Computed values

When an O atom (bonded to 2 In and 1 Ga; 3.60 Å from the defect) at an O vacancy (charge 0; the missing O was bonded to 1 In, 1 Ga and 1 Zn; nearest metals Ga at 1.5 Å, In at 1.9 Å, Zn at 3.0 Å, Zn at 3.4 Å and Zn at 3.7 Å) in low-density a-InGaZnO₄ (ρ = 5.24 g/cm³) is calculated with LAK on r2SCAN geometries (remark: such values missed their lab check; a learned potential made the glass), the ¹⁷O quadrupole coupling constant (C_Q) is 4.20 MHz.